DFT results

r²SCAN+rVV10 gives Y4As2Se3 (space group #12) a signed distance to the hull of all other phases (positive above) of 4 meV per atom and a N(E_F) of 0.03 per eV per atom.
SCAN predicts that Ga3MnBa (space group #221) has a V/N of 22.0 Å³/atom.
r²SCAN+rVV10 gives AgCaAs (space group #62) a formation energy per atom of -0.89 eV atom⁻¹.
r²SCAN+rVV10 predicts that LaGeNbSe5 (space group #1) has a formation energy per atom of -1.16 eV atom⁻¹.
r²SCAN+rVV10 gives Sn2VO6B (space group #2) a theoretical density of 5.41 g/cm³, a signed distance to the hull of all other phases (positive above) of 29 meV per atom and a crystal binding energy relative to isolated atoms of 5.72 eV atom⁻¹.
r²SCAN+rVV10 predicts that Cu2MoO6 (space group Pbcn) has a magnetic moment per atom of 0.00 Bohr magnetons per atom.
PBEsol+DMFT at 600 K with J = 0.68 eV and a fixed double counting, paramagnetic predicts that MnFeB2 (space group Amm2) (j: 0.68, double counting: fixed, bands: pbesol, kelvin: 600) has a paramagnetic DMFT band gap of 0.0 eV, a m*/m_band (DMFT) of 2.59, a γ_DMFT per f.u. of 54.0 mJ/(mol K²), a largest long-time local moment (z component, paramagnetic DMFT) of 1.28 μ_B and a largest instantaneous local magnetic moment along one axis from DMFT of 2.23 μ_B.
r2SCAN gives MoGd2O5 (space group #14) a calculated band-gap energy of 0.94 eV.
r2SCAN predicts that Zr4C3 (space group #91) has a V/N of 15.1 Å³/atom.
r2SCAN gives Ca2GaSnN3 (space group Pnma) a formation energy per atom of -0.73 eV atom⁻¹.
r²SCAN+U gives PdMnF6 (space group #148) a calculated band-gap energy of 1.83 eV.
r²SCAN+rVV10 predicts that Au2O3Se3S (space group P1) has a calculated direct band gap of 0.68 eV.